| compound | symmetry | method | bulk elastic modulus [GPa] |
|---|---|---|---|
| BeCdSi2P4 | I-4 | DFT (r2SCAN) | 90 |